Computed values

r²SCAN+rVV10 predicts that an O atom (in C4H11OSi; bonded to C and Si; accepting an H bond from O) of the adsorbed product of the step O-H* + SiMe3(OEt) → O-SiMe2(OEt)* + CH4 on amorphous SiO2 surface with OH at an areal density of 4.1 nm⁻² (coverage 0.69 × 10¹⁴ cm⁻²) (remark: one small patch, and a learned potential made the glass; the surface is metastable, as it has a lower form; the product may have lower forms) has a r(O-C) of 1.44 Å, a r(O-Si) of 1.66 Å, a hydrogen-bond distance to the H of the donor O–H group of 1.69 Å and a perpendicular height above the outermost heavy atom of the adsorbate-free substrate of 0.2 Å.